Compound  Symmetry  System  Functional  Electron affinity [eV]
orthorhombic Gd2GeO5  Pnma  (100) facet, terminated by Ge over O, a half-occupied layer of O, a half-occupied layer of O and Gd, from the bulk band edges  r2SCAN meta-GGA  2.21
monoclinic Pb2(SO4)F2  C2/c  (001) facet, terminated by Pb over O, from the bulk band edges  HSE06 hybrid DFT  1.30
monoclinic CuAlSeS  Cc  (11-1) facet, terminated by Se over Al, Se and Al, from the bulk band edges  r2SCAN meta-GGA  3.70
CdI2-type HfS2  -  (0001) facet, terminated by S over Hf, from the bulk band edges  HSE06 hybrid DFT  4.98
Ba3HfSn2O9  P-3m1  (01-11) surface, ending in HfSn2O6 over Ba3O3, from the bulk band edges  HSE06 hybrid DFT  2.35
Yb2MgS4 thiospinel  -  (110) facet, terminated by a half-occupied layer of YbS2 over YbMgS2, from the bulk band edges  r2SCAN meta-GGA  5.16
T2-MgAl2C2  P-3m1  (0001) facet, terminated by Al over C, from the bulk band edges  HSE06 hybrid DFT  1.53
tetragonal ordered Cu2Cd0.5Zn0.5SnS4  P-42m  (110) facet, terminated by CdZnSn2S4 over Cu4S4, from the bulk band edges  HSE06 hybrid DFT  4.52